Task: estimate the r2SCAN result for A15 Ta3Au.
Answer: Im ε_inter at ħω = 0.5 eV 74, Im ε_inter at ħω = 0.75 eV 61, Im ε_inter at ħω = 1 eV 60, Im ε_inter at ħω = 1.25 eV 43, Im ε_inter at ħω = 1.5 eV 33 and Im ε_inter at ħω = 2 eV 30